DFT results

Compound & Case & Functional & Remark & ⁷¹Ga NMR quadrupolar coupling parameter C_Q [MHz] & EFG asymmetry parameter η \\
\hline
low-density amorphous structure of InGaZnO$_{4}$ at 5.24 grams per cubic centimetre & Ga atom (bonded to 4 O at 1.83 to 1.91 Å) (the higher in coupling of 2 such), quenched structure 7, no defects & r2SCAN & such values missed their lab check; a learned potential made the glass & 10.4 & 0.80 \\